TaWSi4 (C2/m)
functional: r2SCAN
shear modulus of elasticity: 176 GPa
tensile modulus: 413 GPa
ν: 0.17
crystallographic density Dx: 9.47 g cm⁻³
incompressibility K: 210 GPa
universal elastic anisotropy index: 0.57

BaLa (P4/nmm)
functional: r2SCAN
Im ε_inter at ħω = 3 eV: 5.3
Im ε_inter at ħω = 5 eV: 1.9